Calculated properties

clean (110) facet of Mo, reaction Si(OH)(OtBu)3 → Si(OtBu)3* + OH* (Si(OH)(OtBu)3 = tris(tert-butoxy)(hydroxy)silane), in-plane cell area 1.12 nm² by rev-vdW-DF2//r2SCAN+rVV10 (remark: r2SCAN+rVV10 missed its lab check on barriers; crowded by its periodic images; the adsorbed molecule has a nearly broken bond) => activation energy from the adsorbed state 0.01 eV
amorphous GaZnO_x (Ga/Zn = 5/1), Ga atom (bonded to 5 O; 3.53 Å from the defect) at an O vacancy holding one H (charge +1; as H on metal; the missing O was bonded to 3 Ga; nearest metals Ga at 2.0 Å, Ga at 2.4 Å, Ga at 2.5 Å, Ga at 3.1 Å and Zn at 3.5 Å) by HSE06 on r2SCAN geometries (remark: such values missed their lab check; a learned potential made the glass; the sign means little, as η is near 1) => ⁷¹Ga quadrupole coupling constant (C_Q) 9.2 MHz